Simulation summary

Calculations on a Cl-site vacancy (V$_{Cl}$) in PrTeCl (P4/nmm) with a hydrogen-like model (on r2SCAN+rVV10's band mass) (remark: a hydrogen-like estimate; 4f levels left out) yield a HSE06-calculated depth of the deepest anion vacancy defect level, measured from the nearer of the VBM and CBM of 0.02 eV and a depth of the defect donor level from the conduction band edge (HSE06 hybrid functional) of 0.02 eV. Calculations on Te vacancy in CsAg3Te2 (C2/m) with the study of a defect in HSE06 (with r2SCAN+rVV10's lattice and size correction) yield a HSE06-calculated depth of the deepest anion vacancy defect level, measured from the nearer of the VBM and CBM of 0.02 eV and a depth of the defect donor level from the conduction band edge (HSE06 hybrid functional) of 1.10 eV. Calculations on a S-site vacancy (V$_{S}$) in I-Cu$_2$MoS$_4$ (I$\bar{4}$2m) with the study of a defect in HSE06 (with r2SCAN+rVV10's lattice and size correction) yield a HSE06-calculated depth of the deepest anion vacancy defect level, measured from the nearer of the VBM and CBM of 0.38 eV and a depth of the defect donor level from the conduction band edge (HSE06 hybrid functional) of 1.60 eV.